First-principles data

crystal  symmetry  system  method  remark  surface formation energy [J m⁻²]
In3Se2(10-11)  R-3m, #166  7.0 Å thick film  HSE06 hybrid DFT  doubtful: it includes the strain energy of another functional's geometry  0.5
ordered Hf0.5Ti1.5P(100)  I4mm, #107  7.2 Å thick film  DFT (PBEsol)  -  2.2
TaRh(001)  P2/m, #10  11.3 Å thick film  DFT (PBEsol)  -  2.5
ScAu8Ag2(100)  C2/m, #12  7.1 Å thick film  HSE06 hybrid DFT  doubtful: it includes the strain energy of another functional's geometry  1.0
IrCo(001)  I4_1/amd, #141  3.7 Å thick film  HSE06 hybrid DFT  doubtful: it includes the strain energy of another functional's geometry  2.3
Ta3V3Rh2  R32  (10-10) surface, 8.0 Å film  r2SCAN meta-GGA  -  3.0
PtAu5(010)  Cmmm, #65  11.9 Å thick film  r2SCAN meta-GGA  -  1.1
Cs2HgF4(001)  I4/mmm, #139  7.1 Å thick film  r2SCAN-L  doubtful: it includes the strain energy of another functional's geometry  0.2
Rh3Al4(0001)  R-3m, #166  13.4 Å thick film  r2SCAN meta-GGA  -  1.6
WRh3(100)  Pmmn, #59  6.5 Å thick film  HISS  doubtful: it includes the strain energy of another functional's geometry  2.9
Pb5SSe4  I4/m  (001) surface, 12.1 Å film  DFT (PBEsol)  -  0.2
Ca5Pd4Ag(101)  P4/mmm, #123  10.3 Å thick film  PET-OMat-S (machine-learned potential)  -  0.9
RuAl2  Fddd  (010) surface, 12.0 Å film  DFT (PBEsol)  -  2.6
MnFe2Ni(11-20)  P3m1, #156  7.3 Å thick film  MEAM (force field)  -  2.0
BaHAt(100)  P4/nmm, #129  14.2 Å thick film  PET-MAD-S 1.6 (machine-learned potential)  -  0.3
Hf6N5(110)  C2/m, #12  9.1 Å thick film  r2SCAN+rVV10  doubtful: it includes the strain energy of another functional's geometry  2.7
Sc8Ta  I4/mmm  (001) surface, 9.0 Å film  PET-MAD-S 1.6 (machine-learned potential)  -  1.2
Ba2HgSb2(100)  Cmc2_1, #36  9.7 Å thick film  r2SCAN meta-GGA  -  0.5
dimanganese boride(100)  I4/mcm, #140  5.0 Å thick film  r2SCAN meta-GGA  doubtful: it includes the strain energy of another functional's geometry  2.7
Pd5Au4Ag2(100)  P-1, #2  14.3 Å thick film  SevenNet-l3i5 (machine-learned potential)  -  1.3
AgSn5Sb4(100)  I4/mmm, #139  9.0 Å thick film  HISS  doubtful: it includes the strain energy of another functional's geometry  0.4
V2Ru(010)  Cmcm, #63  12.6 Å thick film  vdW-DF  doubtful: it includes the strain energy of another functional's geometry  2.2
BaPdZn2(001)  Cmcm, #63  15.1 Å thick film  DFT-LDA  doubtful: it includes the strain energy of another functional's geometry  0.8
KLi2As(100)  Pmmn, #59  8.9 Å thick film  PBEsol+D3(BJ)  doubtful: it includes the strain energy of another functional's geometry  0.8